First-principles data

Calculations on CH3OH adsorbed on Al-terminated RuAl(100) with rev-vdW-DF2 (remark: this method missed its lab check) yield an adsorption energy E_ads (negative = bound) of -0.77 eV and a formation energy relative to CH₄(g), H₂O(g) and H₂(g) of 0.41 eV.

Calculations on polar orthorhombic (Pca21) HfO₂ with Mg on 3.12% of the cation sites and compensating vacancies on 1.56% of the O sites (mechanically free, single SQS configuration Hf₃₁MgO₆₃, uniform polarization flip, spacer layers turn polar and polar layers turn into spacers) with r2SCAN+rVV10 (remark: not checked against measurements; another path to the same state is lower) yield a ferroelectric switching energy barrier of 100.2 meV per formula unit.